Computed values

Task: estimate the PBEsol result for cobalt impurity at the Σ5 (210)[001] symmetric tilt boundary in fcc copper (substitutional solute on the Cu site, 3.5 atoms nm⁻²) (remark: the solute's site lies off the boundary plane).
Answer: magnetic moment of the Co solute 1.45 μB